Hf4VMoN4 [Cm, monoclinic] was studied in MACE-MPA-0 (machine-learned potential), where its K_0 equals 242 GPa.

Within PET-OMAD-S (machine-learned potential), Ag2Sn [Cmcm] is found to have a K_0 of 82 GPa.

Within MACE-MPA-0 (machine-learned potential), Mg2La2Sb2O [I4/mmm, tetragonal] is found to have a K_0 of 60 GPa.

Within PET-OMAD-S (machine-learned potential), Ba5Ga5Ge [P-6m2, hexagonal] is found to have a K_0 of 31 GPa.

Cs2ThCl6 [Fm-3m, cubic] was studied in DFT-PBEsol, where its K_0 equals 10 GPa.

Within PET-MAD-S 1.6 (machine-learned potential), Be2Zn2S3Se [P3m1] is found to have a K_0 of 78 GPa.

Sn5C4O [R-3m, rhombohedral] was studied in DFT-PBEsol, where its K_0 equals 138 GPa.

Within EAM (force field), Pt2PdFe9 [P4/mmm, tetragonal] is found to have a K_0 of 150 GPa.

Within PET-OMAD-S (machine-learned potential), Ta2ZnC [R-3m, rhombohedral] is found to have a K_0 of 182 GPa.

Within SevenNet-0 (machine-learned potential), KLiCdSe2 [C2/m] is found to have a K_0 of 23 GPa.

LaCu2O4 [I4_1/a, tetragonal] was studied in MACE-MPA-0 (machine-learned potential), where its K_0 equals 136 GPa.

CuInSe2 [C2/m, monoclinic] was studied in PET-OMat-S (machine-learned potential), where its K_0 equals 56 GPa. In experiments on CuInSe2 (chalcopyrite, I-42d), the bulk modulus is 53.6 GPa.